According to r²SCAN+rVV10, a two-dimensional crystal of monoclinic InSbS<sub>4</sub> [P2/m] (2-layer) has a CBM depth below vacuum of 6.00 eV.

According to HSE, a (010)-oriented surface of monoclinic NaSnF<sub>2</sub>Cl [P2<sub>1</sub>/m] (9.9 Å thick layer) has a CBM depth below vacuum of 1.52 eV.

According to HSE, the (100) surface of InGa2As2Sb [Imm2] (8.4 Å film) has a CBM depth below vacuum of 3.56 eV.

According to HISS, a (010)-oriented surface of rhombohedral MgHg<sub>4</sub>Te<sub>5</sub> [R3m] (9.2 Å thick layer) has a CBM depth below vacuum of 3.92 eV.